Computed values

## HAlO2 (Pnma), on the lattice of HGaO2
PBEsol results
mean nearest-neighbour distance: 1.418 angstrom
⟨d_NN⟩ (Al site, 6-fold coordination): 1.977 angstrom

## Ga4AsSb2P (Pm), on the lattice of In4AsSb2P
r2SCAN results
mean nearest-neighbour distance: 2.628 angstrom
⟨d_NN⟩ (Ga site, 4-fold coordination): 2.725 angstrom

## beryllium chloride (BeCl2) (P-3m1), +1.6% uniaxial strain along [1-100], other dimensions held
PBE+D3(BJ) results
mean nearest-neighbour distance: 2.245 angstrom
min. Cl–1NN distance: 2.245 angstrom
longest Cl–neighbour distance in the first coordination sphere: 2.286 angstrom

## TiVSi4 (F222), -3.6% biaxial strain in the (100) plane, other dimensions held
PBE results
mean nearest-neighbour distance: 2.435 angstrom
min. Ti–1NN distance: 2.445 angstrom
longest Ti–neighbour distance in the first coordination sphere: 2.669 angstrom

## La2CoHfO6 (Fm-3m), on the lattice of La2CoTiO6
PBE results
mean nearest-neighbour distance: 2.101 angstrom
⟨d_NN⟩ (Hf site, 6-fold coordination): 2.015 angstrom

## WSnS4 (P3m1), on the lattice of WSnSe4
rVV10 results
mean nearest-neighbour distance: 2.572 angstrom
⟨d_NN⟩ (S site, 3-fold coordination): 2.572 angstrom

## SnS2, sheet, +4% uniaxial strain along a shortest lattice vector, other dimensions held
PBEsol results
mean nearest-neighbour distance: 2.554 angstrom
thickness d from the bottommost to the topmost atom: 2.897 angstrom
min. Sn–1NN distance: 2.554 angstrom
longest Sn–neighbour distance in the first coordination sphere: 2.605 angstrom

## ZrNbB4 (P6/mmm), on the lattice of TiNbB4
r2SCAN results
mean nearest-neighbour distance: 1.982 angstrom
⟨d_NN⟩ (Zr site, 12-fold coordination): 2.443 angstrom